Simulation summary

[PBEsol] LuZrSbO6 (P312, trigonal): elastic constant C33 = 171.4 GPa, elastic constant C44 = 86.95 GPa, Poisson's ratio (Hill average) = 0.294, longitudinal speed of sound in a polycrystal = 6.084 km/s, transverse speed of sound in a polycrystal = 3.287 km/s, elastic Debye temperature = 465.4 K